Simulation summary

Calculations on KMnSbCl6 [#149] with r²SCAN yield a density of 2.64 g/cm³, an energy above competing phases of 21 meV/atom and a cohesive energy of 3.10 eV/atom.
Calculations on LiAlF4 [#20] with r²SCAN yield a density of 2.80 g/cm³, an energy above competing phases of 18 meV/atom and a cohesive energy of 5.08 eV/atom.
Calculations on (PCl3)(BrCl) [#8] with r²SCAN+D4 yield a density of 2.34 g/cm³.
Calculations on BaCo4SnO7 [#82] with PBE+U yield a density of 5.80 g/cm³.